Computed values

## ordered PtSi0.75Ge0.25 in Pm
PBE results
density: 12.32 g/cm³
mean distance to the nearest neighbour: 2.452 Å
lattice constant a: 5.715 Å
lattice constant b: 3.646 Å
lattice constant c: 6.063 Å
β of the conventional cell: 90.16 °

## Fe3CoNi2Sn6 in Cmmm
PBE results
density: 8.186 g/cm³
mean distance to the nearest neighbour: 2.634 Å
lattice constant a: 5.266 Å
lattice constant b: 9.259 Å
lattice constant c: 8.788 Å
mean distance from Co to its 10 nearest neighbours: 2.646 Å

## YMn6Sn5Ge in P-6m2
PBE results
density: 8.014 g/cm³
mean distance to the nearest neighbour: 2.715 Å
lattice constant a: 5.424 Å
lattice constant c: 8.820 Å
mean distance from Sn to its 6 nearest neighbours: 2.757 Å
mean distance from Ge to its 6 nearest neighbours: 2.649 Å

## indium tantalum oxide (InTaO4) in Cmc21
r²SCAN results
density: 7.677 g/cm³
mean distance to the nearest neighbour: 1.961 Å
lattice constant a: 3.643 Å
lattice constant b: 16.30 Å
lattice constant c: 5.241 Å
mean distance from In to its 7 nearest neighbours: 2.332 Å

## gallium scandium oxide (GaSc3O6) in R3
PBE results
density: 4.343 g/cm³
mean distance to the nearest neighbour: 2.029 Å
lattice constant a: 5.297 Å
lattice constant c: 14.19 Å
mean distance from Sc to its 6 nearest neighbours: 2.141 Å

## Al2PN in P-4m2
PBEsol results
density: 2.783 g/cm³
mean distance to the nearest neighbour: 2.059 Å
mean distance from N to its 4 nearest neighbours: 1.982 Å
mean distance from P to its 4 nearest neighbours: 2.290 Å

## Al2As2BGaSb2 in Cm
PBEsol results
density: 4.787 g/cm³
mean distance to the nearest neighbour: 2.328 Å
lattice constant a: 13.26 Å
lattice constant b: 4.000 Å
lattice constant c: 6.996 Å
β of the conventional cell: 99.37 °

## BaCaCl2F2 in Imma
PBE results
density: 3.682 g/cm³
mean distance to the nearest neighbour: 2.661 Å
lattice constant a: 5.906 Å
lattice constant b: 6.026 Å
lattice constant c: 14.51 Å
mean distance from Ca to its 4 nearest neighbours: 2.329 Å